DFT results

1. intermetallic MnNiCu2 (No. 139), on the lattice of MnPtCu2: DFT-HSE06 (remark: without LO-TO splitting) highest Γ-point phonon frequency 216 cm^-1
2. Ga5InNPSb4 (No. 25): PET-OMat-S (machine-learned potential) (remark: doubtful: the cell and its end members may not have kept one structure) mixing enthalpy with respect to Pmm2 In6NPSb4 and Pmm2 Ga6NPSb4 -29.70 meV/atom
3. barium tungsten arsenide (BaWAs3) (No. 12), at 1.5 GPa: DFT-r2SCAN (remark: without LO-TO splitting) highest Γ-point phonon frequency 292 cm^-1
4. silver lithium copper bromide (AgLiCu2Br4) (No. 23), on the lattice of KLiCu2Br4: DFT-HSE06 calculated smallest valence-to-conduction band gap at the same k-point 2.921 eV
5. HfNi4Pt (F-43m): LAK DOS near EF (about ±0.2 eV) 0.852 states/eV per atom
6. Al4GaInP2Sb4 (No. 8): PET-OMat-S (machine-learned potential) (remark: without LO-TO splitting) highest Γ-point phonon frequency 412 cm^-1
7. rhodium germanide (Rh2Ge) (No. 189): DFT-PBEsol wavenumber of the lowest-lying optical phonon at the Brillouin zone centre (negative if imaginary) -32.35 cm^-1
8. barium gadolinium oxide (BaGd2O3) (No. 164): LDA+U (remark: not the ground state) calculated band gap 0.00 eV
9. SrPtZnAl2 (I4mm): r²SCAN-L DOS near EF (about ±0.2 eV) 0.520 states/eV per atom
10. silver lead indium sulfide (AgPbInS3) (No. 8): DFT-r2SCAN density ρ 5.359 g/cm³, mean distance to the closest neighbouring atom 2.534 Å, lattice parameter along the a axis 13.06 Å, unit-cell edge length b 4.075 Å, lattice parameter c 6.550 Å, interaxial angle β in the conventional cell 110.8 degrees
11. intermetallic Zr3Au6Fe2Co (No. 12): DFT-HSE06 calculated band gap 0.00 eV
12. I6InRb2Sb (No. 146), at 1 GPa: HISS+SOC calculated smallest valence-to-conduction band gap at the same k-point 0.357 eV
13. beryllium mercury sulfide (BeHg3S4) (No. 121): HISS Debye temperature from elastic constants 236.4 K
14. BGa4Sb5 (No. 44): DFT-r2SCAN harmonic average of the effective mass of holes over crystal directions 0.067 m₀
15. C4N4PtZn (No. 132): r²SCAN+D3(BJ) static relative permittivity 3.4
16. GaAl4AsSb4 (R3m), -1.5% biaxial strain in the (0001) plane: PET-MAD-S 1.6 (machine-learned potential) E_strain 4.604 meV/atom, mean in-plane stress (negative in compression) -1.778 GPa
17. RuNO2F6 (Cmmm), at 6 GPa: HSE06+D3(BJ) (remark: without LO-TO splitting) highest Γ-point phonon frequency 2543 cm^-1
18. InGa3BSb5 (R3m): DFT-r2SCAN lattice parameter along the a axis 4.275 Å, lattice parameter c 52.87 Å, density ρ 5.617 g/cm³, mean distance to the closest neighbouring atom 2.566 Å
19. vanadium gallium carbide (V2GaC) (No. 160), on the lattice of Ta2GaC: rev-vdW-DF2 DOS near EF (about ±0.2 eV) 0.728 states/eV per atom, avg. Fermi velocity vF 2.419 10⁵ m/s
20. AtBa4Cl3H4 (No. 107): DFT-PBEsol orientationally averaged electronic relative permittivity εr,∞ 4.123, static refractive index n(0) averaged over directions 2.030, Δn (ne − no) -0.021
21. VMo2CrO6 (R3): DFT-PBEsol average volume per atom 9.6 Å³ per atom
22. strontium gold germanide (SrAu2Ge2) (No. 139): DFT-PBEsol formation enthalpy -0.48 eV per atom
23. TaWCN (Pmn21): DFT-HSE06 DOS near EF (about ±0.2 eV) 0.159 states/eV per atom
24. cadmium zinc sulfide (Cd5ZnS6) (No. 156): BEEF-vdW calculated band gap 1.14 eV